DFT results

Formula; Symmetry; Case; Functional; Remark; Isotropic ²⁷Al hyperfine coupling a [MHz]; Axial ²⁷Al hyperfine coupling b (A∥ = a + 2b) [MHz]
wurtzite AlN; P63mc; Fe(Al), charge 0, spin 5/2, about C3v symmetry, nucleus: Al with 4 N at 1.88 to 1.90 Å, 3.09 Å from the atom with the most spin, mean of 3 alike; DD-PBE0 on HSE06 geometries; the isotropic part lacks core polarization; 1.73; 0.69